Simulation summary

wurtzite GaN (P63mc), nearest-neighbor V_N–S_N pair, charge +1, spin 1/2, about C1 symmetry, nucleus: N with 4 Ga at 1.93 to 1.95 Å, 1.93 Å from the atom with the most spin | hybrid DFT (HSE06) | ¹⁴N principal hyperfine coupling constant (smallest in magnitude) 21.6 MHz | ¹⁴N A-tensor eigenvalue of intermediate magnitude 21.7 MHz | ¹⁴N HFC tensor principal value of greatest magnitude 30.4 MHz | core contribution to A_iso(¹⁴N) -2.56 MHz
gas-phase oxidative addition Ir(EtCp)(CO) + SiH2Cl2 → Ir(SiH2Cl)(EtCp)Cl(CO) | collision theory for hard spheres 5 Å across (remark: not checked against measurements; no saddle was found, and the real rate may be far lower; needs a change of spin, so may be far slower; another path, which needs no crossing of spins, may set the rate; may be far slower at low pressure) | log10 k (upper bound, k in cm³ molecule⁻¹ s⁻¹, singlet path, high-pressure limit, 100 °C) -9.6 | log10 k (upper bound, k in cm³ molecule⁻¹ s⁻¹, singlet path, high-pressure limit, 200 °C) -9.5 | log10 k (upper bound, k in cm³ molecule⁻¹ s⁻¹, singlet path, high-pressure limit, 300 °C) -9.5 | log10 k (upper bound, k in cm³ molecule⁻¹ s⁻¹, singlet path, high-pressure limit, 400 °C) -9.5
P diffusion from a deeper to a shallower site at Si/Ti-terminated TiSi(210), axes b < c < a, 1.0 P atoms/nm², from its most stable site 2.15 to 4.3 Å deep to that up to 2.15 Å deep | r2SCAN+rVV10 on rescaled rev-vdW-DF2 geometries (remark: not checked against measurements; metastable, as a structure with a displaced host atom lies over 1 eV lower; the saddle leads to a state with a displaced host atom; not the effective barrier, as the route passes a lower minimum that would trap the atom) | transition-state energy relative to the initial state, excluding zero-point energy 0.90 eV
clean Cu(110) surface, band of the symmetric Cu-O stretch of O bonded to two Cu and Mo (one mode per cell) at the reacting site after the step MoO2Cl2 → MoO2Cl* + Cl*, simulation cell of 1.1 nm² | DFT-PBEsol (remark: not checked against measurements; the product may have lower forms) | IR band intensity per simulation cell (electric field along the surface normal) 1.5 km/mol
Ti2N (P42/mnm), Br trapped at a vacancy of N, Br next to 6 Ti, including the vacancy's formation, Br taken from HBr with release of H2, removed N referred to the pure element | RPBE on rescaled r2SCAN geometries (remark: not checked against measurements) | energy of solution ΔE_sol (ZPE not included) 6.67 eV | solution energy including r2SCAN zero-point energy 6.70 eV
clean Ru(0001) surface, band of the antisymmetric stretch of H bonded to Ru and Si (mixed with the symmetric stretch of H bonded to Ru and Si; 2 modes per cell) at the reacting site before the step SiH2Cl* → SiH2* + Cl* (earlier: SiH2Cl2 dissociates at its bond to Cl), simulation cell of 1.0 nm² | r2SCAN+rVV10 (remark: not checked against measurements; two H had left the Si atom beforehand, which the equation doesn't show) | IR band intensity per simulation cell (electric field along the surface normal) 0.1 km/mol
Pb2ZrTiO6 (R3m), Au on Pb's site, on the 3a site with 9 O neighbours at a mean 2.77 Å | hybrid DFT (HSE06) (remark: this charge state isn't settled) | shortest Au–O separation, defect charge -3 3.05 Å | displacement of Au from the lattice site in charge state -3 0.38 Å
TiSi2 (Fddd), free-standing 0.43 nm diameter [001] nanowire, with a the shortest axis and c the longest, 9 atoms per repeat, as Ti3Si6 | DFT (r2SCAN) (remark: partly reconstructed from the ideal cut; magnetic here, unlike the bulk, perhaps spuriously) | mean change in bond length after relaxation, relative to the as-cut structure -0.9 % | greatest width of the nanowire between atomic centres 3.4 Å
bilayer of GaSe-type Ga2SSe (S-Ga-Ga-Se from the bottom) on H-MoTe2 in AbA AbbA stacking, registry given bottom first, anions in caps, strained to a shared lattice constant a | DFT (LDA) (remark: not checked against measurements) | energy relative to AbA BccB stacking 73.71 meV per unit cell | interlayer distance between facing atomic planes 3.942 Å | potential step (top vacuum minus bottom vacuum) 210.9 mV
layered hexagonal (held flat) ZnO with Sc on 8.33% of the cation sites and compensating vacancies on 4.17% of the cation sites, stress-free, one quasi-random Zn42Sc4O48 cell | r2SCAN+rVV10 (remark: not checked against measurements) | relative energy with respect to the wurtzite phase 52.5 meV per formula unit
C on Ga's site with added H near the interface of Si3N4 on the polar faces of GaN, 5.7 Å deep in GaN, interface 1, Ga-face (0001) GaN/Si3N4 | TASK (remark: one site in one model; shallow levels aren't counted; the passivant doesn't stay bonded at the defect) | preferred charge state in the p-type limit (Fermi level at the GaN VBM) 2 e | lowest-energy charge state with the Fermi level at the GaN CBM 0.00 e
β-Si3N4(0001) with 6.0 NH2 and 6.0 NH per nm², band of the rock of NH2 bonded to Si (mixed with the wag of NH2 bonded to Hf and Si; the highest in wavenumber of 3 such; one mode per cell) at the reacting site after the step N-HfCl(NH2)2* + NH3 → N-Hf(NH2)3* + HCl (earlier: HfCl4 binds at N-H and loses Cl as HCl, then NH3 replaces the grafted group's Cl with NH2, releasing HCl (twice)), 1.5 nm² cell | DFT-PBEsol (remark: not checked against measurements; the product may have lower forms) | IR band intensity per simulation cell (electric field along the surface normal) 3.4 km/mol